First-principles data

* Cu4Au3Rh (space group No. 12), (1 0 0) surface plane, 8.0 Å thick film: DFT-HSE06 (remark: doubtful: it includes the strain energy of another functional's geometry) γ_surf 1.37 J m-2
* InHf2C (space group No. 160), (11-20) surface plane, 6.6 Å thick film: DFT-HSE06 computed band gap Eg 0.00 eV; vs observed: bulk InHf2C (211 MAX phase, P63/mmc): band gap 0 eV (a metal, no gap)
* Ca5N2S2 (space group No. 12): r²SCAN+D4 cell volume per atom 20.5 Å³/atom
* Zn3BeTe4 (space group No. 121), (1 0 0) surface plane, 14.9 Å thick film: TM (remark: doubtful: it includes the strain energy of another functional's geometry) γ_surf 0.91 J m-2